{"compound": "Zr2Ti2VN5", "space_group": "I4mm, tetragonal", "method": "PET-OMat-S (machine-learned potential)", "G_VRH [GPa]": 132.7, "Young's modulus E in the Hill approximation [GPa]": 337.1, "single-crystal elastic constant C11 [GPa]": 426.0, "single-crystal elastic constant C12 [GPa]": 194.5, "single-crystal elastic constant C13 [GPa]": 126.4, "single-crystal elastic constant C33 [GPa]": 455.6}
{"compound": "MnFe3Co2", "space_group": "Cmmm, orthorhombic", "method": "PET-OMat-S (machine-learned potential)", "G_VRH [GPa]": 89.61, "Young's modulus E in the Hill approximation [GPa]": 227.3, "Voigt-Reuss-Hill Poisson ratio ν_VRH": 0.268, "vL (polycrystal) [km/s]": 5.875, "aggregate shear-wave velocity VS [km/s]": 3.306, "Debye temperature from elastic constants [K]": 485.3}
{"compound": "La2Fe2CoPtB4", "space_group": "C222, orthorhombic", "method": "HSE06 hybrid DFT", "G_VRH [GPa]": 91.53, "Young's modulus E in the Hill approximation [GPa]": 226.1, "maximum zone-centre vibrational frequency of the computational cell [cm⁻¹]": 726.9, "Voigt-Reuss-Hill Poisson ratio ν_VRH": 0.235, "vL (polycrystal) [km/s]": 5.688, "aggregate shear-wave velocity VS [km/s]": 3.348}
{"compound": "Sr2InGa3O8", "space_group": "R-3m, rhombohedral", "method": "MACE-MPA-0 (machine-learned potential)", "G_VRH [GPa]": 33.92, "Young's modulus E in the Hill approximation [GPa]": 93.02, "maximum zone-centre vibrational frequency of the computational cell [cm⁻¹]": 623.0, "mixing enthalpy with respect to Fd-3m SrIn2O4 and Fd-3m SrGa2O4 [meV atom⁻¹]": 6.696, "Voigt-Reuss-Hill Poisson ratio ν_VRH": 0.371, "vL (polycrystal) [km/s]": 5.534}
{"compound": "Ti4Cu5Ag", "space_group": "Cmmm, orthorhombic", "method": "PET-OMat-S (machine-learned potential)", "G_VRH [GPa]": 34.01, "Young's modulus E in the Hill approximation [GPa]": 93.45, "maximum zone-centre vibrational frequency of the computational cell [cm⁻¹]": 251.0, "Voigt-Reuss-Hill Poisson ratio ν_VRH": 0.374, "vL (polycrystal) [km/s]": 4.901, "aggregate shear-wave velocity VS [km/s]": 2.201}
{"compound": "CaZn2AlSi", "space_group": "Imm2, orthorhombic", "method": "PET-OMat-S (machine-learned potential)", "G_VRH [GPa]": 42.91, "Young's modulus E in the Hill approximation [GPa]": 105.2, "Voigt-Reuss-Hill Poisson ratio ν_VRH": 0.226, "vL (polycrystal) [km/s]": 5.502, "aggregate shear-wave velocity VS [km/s]": 3.272, "Debye temperature from elastic constants [K]": 406.2}
{"compound": "AlGaTeSe4", "space_group": "I-4, tetragonal", "method": "HSE06 hybrid DFT", "G_VRH [GPa]": 19.03, "Young's modulus E in the Hill approximation [GPa]": 41.88, "mixing enthalpy with respect to I4/m Al2TeSe4 and I4/m Ga2TeSe4 [meV atom⁻¹]": 1.292, "Voigt-Reuss-Hill Poisson ratio ν_VRH": 0.101, "vL (polycrystal) [km/s]": 3.006, "aggregate shear-wave velocity VS [km/s]": 2.003}
{"compound": "Sc3ZnC", "space_group": "Cmcm", "method": "PET-MAD-S 1.6 (machine-learned potential)", "G_VRH [GPa]": 42.79, "Young's modulus E in the Hill approximation [GPa]": 108.3, "Voigt-Reuss-Hill Poisson ratio ν_VRH": 0.266, "vL (polycrystal) [km/s]": 5.835, "aggregate shear-wave velocity VS [km/s]": 3.293, "Debye temperature from elastic constants [K]": 417.2}
{"compound": "Fe8Ga", "space_group": "I4/mmm, tetragonal", "method": "MACE-MPA-0 (machine-learned potential)", "G_VRH [GPa]": 82.03, "Young's modulus E in the Hill approximation [GPa]": 212.8, "single-crystal elastic constant C11 [GPa]": 238.2, "single-crystal elastic constant C12 [GPa]": 140.1, "single-crystal elastic constant C13 [GPa]": 145.1, "single-crystal elastic constant C33 [GPa]": 237.0}
{"compound": "FeIn2S4", "space_group": "I-42m", "method": "PET-OMat-S (machine-learned potential)", "G_VRH [GPa]": 17.24, "Young's modulus E in the Hill approximation [GPa]": 43.67, "single-crystal elastic constant C11 [GPa]": 46.56, "single-crystal elastic constant C12 [GPa]": 25.77, "single-crystal elastic constant C13 [GPa]": 24.26, "single-crystal elastic constant C33 [GPa]": 39.73}
{"compound": "CaAu4P2", "space_group": "P42/mnm, tetragonal", "method": "PET-MAD-S 1.6 (machine-learned potential)", "G_VRH [GPa]": 16.61, "Young's modulus E in the Hill approximation [GPa]": 46.99, "single-crystal elastic constant C11 [GPa]": 116.7, "single-crystal elastic constant C12 [GPa]": 93.90, "single-crystal elastic constant C13 [GPa]": 71.99, "single-crystal elastic constant C33 [GPa]": 121.4}
{"compound": "Sc3RhGaAl2Sn2", "space_group": "Amm2, orthorhombic", "method": "SevenNet-0 (machine-learned potential)", "G_VRH [GPa]": 16.15, "Young's modulus E in the Hill approximation [GPa]": 44.96, "maximum zone-centre vibrational frequency of the computational cell [cm⁻¹]": 320.7, "Voigt-Reuss-Hill Poisson ratio ν_VRH": 0.392, "vL (polycrystal) [km/s]": 4.043, "aggregate shear-wave velocity VS [km/s]": 1.702}
{"compound": "Ta2Rh", "space_group": "I4/mcm, tetragonal", "method": "PET-OMAD-S (machine-learned potential)", "G_VRH [GPa]": 54.61, "Young's modulus E in the Hill approximation [GPa]": 151.2, "single-crystal elastic constant C11 [GPa]": 304.4, "single-crystal elastic constant C12 [GPa]": 193.9, "single-crystal elastic constant C13 [GPa]": 154.3, "single-crystal elastic constant C33 [GPa]": 355.1}
{"compound": "Cs4CuAg3O4", "space_group": "Fmm2, orthorhombic", "method": "HSE06 hybrid DFT", "G_VRH [GPa]": 8.66, "Young's modulus E in the Hill approximation [GPa]": 23.10, "mixing enthalpy with respect to I4/mmm CsAgO and I4/mmm CsCuO [meV atom⁻¹]": 0.092, "Voigt-Reuss-Hill Poisson ratio ν_VRH": 0.335, "vL (polycrystal) [km/s]": 2.634, "aggregate shear-wave velocity VS [km/s]": 1.313}
{"compound": "Rh2Pt4In3Sn5", "space_group": "Pm, monoclinic", "method": "PET-OMat-S (machine-learned potential)", "G_VRH [GPa]": 29.01, "Young's modulus E in the Hill approximation [GPa]": 79.53, "maximum zone-centre vibrational frequency of the computational cell [cm⁻¹]": 189.1, "mixing enthalpy with respect to R-3m RhPt2Sn4 and R-3m RhPt2In4 [meV atom⁻¹]": -10.99, "Voigt-Reuss-Hill Poisson ratio ν_VRH": 0.371, "vL (polycrystal) [km/s]": 3.643}
{"compound": "La4As3N", "space_group": "Pm-3m, cubic", "method": "MACE-MPA-0 (machine-learned potential)", "G_VRH [GPa]": 45.34, "Young's modulus E in the Hill approximation [GPa]": 111.4, "maximum zone-centre vibrational frequency of the computational cell [cm⁻¹]": 169.6, "Voigt-Reuss-Hill Poisson ratio ν_VRH": 0.229, "vL (polycrystal) [km/s]": 4.617, "aggregate shear-wave velocity VS [km/s]": 2.739}
{"compound": "In2TeSe", "space_group": "P2/m", "method": "vdW-DF2", "G_VRH [GPa]": 6.96, "Young's modulus E in the Hill approximation [GPa]": 18.51, "maximum zone-centre vibrational frequency of the computational cell [cm⁻¹]": 182.5, "Voigt-Reuss-Hill Poisson ratio ν_VRH": 0.330}
{"compound": "HfGeO4", "space_group": "I41/amd", "method": "SevenNet-l3i5 (machine-learned potential)", "G_VRH [GPa]": 87.78, "Young's modulus E in the Hill approximation [GPa]": 230.2, "single-crystal elastic constant C11 [GPa]": 360.3, "single-crystal elastic constant C12 [GPa]": 77.91, "single-crystal elastic constant C13 [GPa]": 134.7, "single-crystal elastic constant C33 [GPa]": 433.7}
{"compound": "Ba2Zr3O8", "space_group": "C2/m, monoclinic", "method": "GGA-PBEsol", "G_VRH [GPa]": 40.80, "Young's modulus E in the Hill approximation [GPa]": 108.8, "Voigt-Reuss-Hill Poisson ratio ν_VRH": 0.334, "vL (polycrystal) [km/s]": 5.555, "aggregate shear-wave velocity VS [km/s]": 2.775, "Debye temperature from elastic constants [K]": 365.5}
{"compound": "MnCo3Al2", "space_group": "P4/mmm", "method": "PET-OMat-S (machine-learned potential)", "G_VRH [GPa]": 99.01, "Young's modulus E in the Hill approximation [GPa]": 250.4, "single-crystal elastic constant C11 [GPa]": 262.8, "single-crystal elastic constant C12 [GPa]": 132.9, "single-crystal elastic constant C13 [GPa]": 137.3, "single-crystal elastic constant C33 [GPa]": 256.4}
{"compound": "CoAl2TeO8", "space_group": "Cmmm, orthorhombic", "method": "PET-OMat-S (machine-learned potential)", "G_VRH [GPa]": 103.4, "Young's modulus E in the Hill approximation [GPa]": 261.9, "Voigt-Reuss-Hill Poisson ratio ν_VRH": 0.267, "vL (polycrystal) [km/s]": 7.880, "aggregate shear-wave velocity VS [km/s]": 4.445, "Debye temperature from elastic constants [K]": 689.2}
{"compound": "Ca2CdO3", "space_group": "Immm", "method": "SevenNet-l3i5+D3(BJ) (machine-learned potential)", "G_VRH [GPa]": 59.98, "Young's modulus E in the Hill approximation [GPa]": 153.3, "Voigt-Reuss-Hill Poisson ratio ν_VRH": 0.278, "vL (polycrystal) [km/s]": 6.302, "aggregate shear-wave velocity VS [km/s]": 3.495, "Debye temperature from elastic constants [K]": 486.1}
{"compound": "IrNi3Pd2", "space_group": "Amm2", "method": "PET-OMat-S (machine-learned potential)", "G_VRH [GPa]": 60.49, "Young's modulus E in the Hill approximation [GPa]": 164.8, "maximum zone-centre vibrational frequency of the computational cell [cm⁻¹]": 240.9, "mixing enthalpy with respect to Amm2 IrNi5 and Amm2 IrPd5 [meV atom⁻¹]": 57.19, "Voigt-Reuss-Hill Poisson ratio ν_VRH": 0.362, "vL (polycrystal) [km/s]": 4.787}
{"compound": "La2PdPtGa4Al8", "space_group": "I4/mmm", "method": "PET-MAD-S 1.6 (machine-learned potential)", "G_VRH [GPa]": 55.30, "Young's modulus E in the Hill approximation [GPa]": 136.7, "maximum zone-centre vibrational frequency of the computational cell [cm⁻¹]": 333.8, "mixing enthalpy with respect to P4/mmm LaPdGa2Al4 and P4/mmm LaPtGa2Al4 [meV atom⁻¹]": 0.680, "Voigt-Reuss-Hill Poisson ratio ν_VRH": 0.236, "vL (polycrystal) [km/s]": 5.201}